Relaxed structures from a DFT study of HBr adsorbed on bare Si(111), with adatoms and rest atoms (2×2)

They can include metastable forms and reference structures, such as a clean host or a free molecule. Learned potentials proposed many of the starting structures, and made any amorphous part.

A slab (BrH13Si75), relaxed in r2SCAN+rVV10 with the first 36 atoms held:
89
Lattice="13.3149 0 0 -6.6574 11.531 0 0 0 27" pbc="T T F"
H 2.221 0.004 5
H 8.894 0.004 5.002
H 5.543 1.939 5.002
H 12.199 1.91 5.002
H 2.236 3.848 5.002
H 8.879 3.847 5
H -1.115 5.782 5.002
H 5.541 5.754 5.002
H -4.421 7.691 5.002
H 2.221 7.691 5
H -1.116 9.598 5.002
H 5.543 9.626 5.002
Si 2.219 0 6.497
Si 8.877 0 6.497
Si -1.11 1.922 6.497
Si 5.548 1.922 6.497
Si 2.219 3.844 6.497
Si 8.877 3.844 6.497
Si -1.11 5.766 6.497
Si 5.548 5.766 6.497
Si -4.438 7.687 6.497
Si 2.219 7.687 6.497
Si -1.11 9.609 6.497
Si 5.548 9.609 6.497
Si 0 0 7.282
Si 6.657 0 7.282
Si 3.329 1.922 7.282
Si 9.986 1.922 7.282
Si 0 3.844 7.282
Si 6.657 3.844 7.282
Si -3.329 5.766 7.282
Si 3.329 5.766 7.282
Si 0 7.687 7.282
Si 6.657 7.687 7.282
Si -3.329 9.609 7.282
Si 3.329 9.609 7.282
Si 3.298 1.854 9.632
Si 9.962 1.981 9.628
Si 6.721 3.853 9.628
Si 9.964 5.727 9.613
Si 3.286 5.829 9.632
Si 0.063 7.689 9.616
Si 3.285 9.549 9.632
Si -3.359 9.665 9.616
Si -6.581 11.525 9.631
Si 0.013 3.848 9.667
Si 6.655 7.701 9.667
Si -0.009 11.516 9.666
Si 4.431 3.845 10.07
Si -2.213 7.698 10.077
Si 4.443 11.526 10.07
Si 1.103 1.934 10.52
Si 7.756 1.903 10.478
Si -2.197 3.856 10.494
Si 1.095 5.761 10.533
Si 7.767 5.792 10.494
Si 4.452 7.688 10.52
Si 1.096 9.616 10.535
Si 7.77 9.595 10.533
Si -2.207 11.523 10.535
Si 4.422 3.842 12.341
Si -2.215 7.694 12.304
Si 4.444 11.516 12.341
Si 1.193 1.793 12.928
Si 7.771 1.929 12.873
Si -2.217 3.878 12.894
Si 7.795 5.785 12.894
Si 1.155 5.896 12.942
Si 4.284 7.695 12.928
Si 1.139 9.466 12.945
Si -5.457 9.714 12.942
Si -2.358 11.485 12.945
Si 12.166 1.807 13.462
Si 5.448 1.999 13.465
Si 2.311 3.853 13.453
Si 5.468 5.674 13.463
Si -1.185 5.959 13.527
Si -4.233 7.718 13.528
Si -1.205 9.443 13.529
Si 5.51 9.693 13.453
Si 2.335 11.483 13.465
Si 8.877 3.845 13.625
Si 2.215 7.685 14.04
Si -4.439 11.527 14.039
Si 4.422 3.844 14.745
Si 4.446 11.518 14.745
Si -2.215 7.693 14.939
H 8.869 3.832 15.119
Br -2.227 7.668 17.184

A slab (BrH13Si75), relaxed in r2SCAN+rVV10 with the first 36 atoms held:
89
Lattice="13.3149 0 0 -6.6574 11.531 0 0 0 27" pbc="T T F"
H 2.221 0.004 5
H 8.894 0.004 5.002
H 5.543 1.939 5.002
H 12.199 1.91 5.002
H 2.236 3.848 5.002
H 8.879 3.847 5
H -1.115 5.782 5.002
H 5.541 5.754 5.002
H -4.421 7.691 5.002
H 2.221 7.691 5
H -1.116 9.598 5.002
H 5.543 9.626 5.002
Si 2.219 0 6.497
Si 8.877 0 6.497
Si -1.11 1.922 6.497
Si 5.548 1.922 6.497
Si 2.219 3.844 6.497
Si 8.877 3.844 6.497
Si -1.11 5.766 6.497
Si 5.548 5.766 6.497
Si -4.438 7.687 6.497
Si 2.219 7.687 6.497
Si -1.11 9.609 6.497
Si 5.548 9.609 6.497
Si 0 0 7.282
Si 6.657 0 7.282
Si 3.329 1.922 7.282
Si 9.986 1.922 7.282
Si 0 3.844 7.282
Si 6.657 3.844 7.282
Si -3.329 5.766 7.282
Si 3.329 5.766 7.282
Si 0 7.687 7.282
Si 6.657 7.687 7.282
Si -3.329 9.609 7.282
Si 3.329 9.609 7.282
Si 0.067 0.003 9.626
Si 3.296 1.867 9.625
Si 9.952 1.985 9.627
Si 6.729 3.846 9.627
Si 9.951 5.706 9.627
Si 3.294 5.829 9.627
Si 0.072 7.69 9.627
Si 3.294 9.549 9.627
Si -3.36 9.668 9.626
Si 6.666 0.003 9.663
Si -0.003 3.853 9.663
Si 6.655 7.683 9.663
Si 11.093 0.002 10.073
Si 4.44 3.848 10.072
Si -2.217 7.686 10.073
Si 4.462 0.002 10.501
Si 1.099 1.943 10.501
Si 7.761 1.912 10.52
Si -2.203 3.846 10.521
Si 1.103 5.755 10.521
Si 7.76 5.781 10.521
Si 4.454 7.689 10.521
Si 1.103 9.624 10.52
Si 7.757 9.592 10.5
Si 11.094 0.007 12.34
Si 4.445 3.857 12.339
Si -2.213 7.69 12.34
Si 4.352 0.006 12.894
Si 1.157 1.851 12.895
Si 7.845 2.05 12.926
Si 10.952 3.853 12.925
Si 7.84 5.643 12.925
Si 1.18 5.898 12.926
Si 4.295 7.69 12.925
Si 1.189 9.49 12.925
Si -5.502 9.69 12.894
Si 8.988 0.004 13.459
Si 12.141 1.836 13.46
Si 5.503 2.031 13.459
Si 2.335 3.861 13.459
Si 5.497 5.679 13.458
Si -1.163 5.865 13.459
Si -4.323 7.681 13.461
Si -1.153 9.512 13.46
Si 5.483 9.706 13.461
Si 2.221 0.004 13.846
Si 8.879 3.848 14.036
Si 2.221 7.692 14.036
Si 11.102 0.004 14.746
Si 4.439 3.846 14.744
Si -2.22 7.697 14.746
H -4.451 11.462 15.685
Br -4.476 11.349 17.309

A slab (BrH13Si75), relaxed in r2SCAN+rVV10 with the first 36 atoms held:
89
Lattice="13.3149 0 0 -6.6574 11.531 0 0 0 27" pbc="T T F"
H 2.221 0.004 5
H 8.894 0.004 5.002
H 5.543 1.939 5.002
H 12.199 1.91 5.002
H 2.236 3.848 5.002
H 8.879 3.847 5
H -1.115 5.782 5.002
H 5.541 5.754 5.002
H -4.421 7.691 5.002
H 2.221 7.691 5
H -1.116 9.598 5.002
H 5.543 9.626 5.002
Si 2.219 0 6.497
Si 8.877 0 6.497
Si -1.11 1.922 6.497
Si 5.548 1.922 6.497
Si 2.219 3.844 6.497
Si 8.877 3.844 6.497
Si -1.11 5.766 6.497
Si 5.548 5.766 6.497
Si -4.438 7.687 6.497
Si 2.219 7.687 6.497
Si -1.11 9.609 6.497
Si 5.548 9.609 6.497
Si 0 0 7.282
Si 6.657 0 7.282
Si 3.329 1.922 7.282
Si 9.986 1.922 7.282
Si 0 3.844 7.282
Si 6.657 3.844 7.282
Si -3.329 5.766 7.282
Si 3.329 5.766 7.282
Si 0 7.687 7.282
Si 6.657 7.687 7.282
Si -3.329 9.609 7.282
Si 3.329 9.609 7.282
Si 3.305 1.864 9.627
Si 9.957 1.991 9.632
Si 6.734 3.852 9.631
Si 9.956 5.712 9.617
Si 3.286 5.827 9.632
Si 0.064 7.688 9.616
Si 3.286 9.547 9.631
Si -3.351 9.65 9.612
Si -6.593 11.524 9.628
Si -0.008 3.861 9.666
Si 6.655 7.676 9.667
Si 0.013 11.529 9.667
Si 4.444 3.849 10.07
Si -2.213 7.68 10.078
Si 4.433 11.53 10.071
Si 1.098 1.943 10.477
Si 7.762 1.912 10.52
Si -2.206 3.853 10.535
Si 1.097 5.761 10.535
Si 7.771 5.782 10.533
Si 4.452 7.688 10.52
Si 1.096 9.615 10.533
Si 7.767 9.585 10.494
Si -2.197 11.52 10.494
Si 11.08 0.013 12.342
Si 4.444 3.868 12.341
Si -2.215 7.686 12.306
Si 1.116 1.917 12.872
Si 7.85 2.055 12.928
Si 10.958 3.895 12.946
Si 7.859 5.664 12.942
Si 1.139 5.911 12.946
Si 4.284 7.686 12.928
Si 1.157 9.482 12.941
Si -5.521 9.594 12.894
Si -2.217 11.502 12.893
Si 12.108 1.85 13.466
Si 5.507 2.042 13.462
Si 2.336 3.894 13.464
Si 5.511 5.687 13.453
Si -1.204 5.934 13.528
Si -4.233 7.659 13.529
Si -1.184 9.42 13.528
Si 5.467 9.707 13.463
Si 2.311 11.525 13.453
Si 2.22 0.001 13.626
Si 8.877 3.851 14.039
Si 2.215 7.693 14.04
Si 11.08 0.003 14.746
Si 4.447 3.861 14.745
Si -2.213 7.683 14.938
H 2.213 0.013 15.119
Br -2.228 7.71 17.182
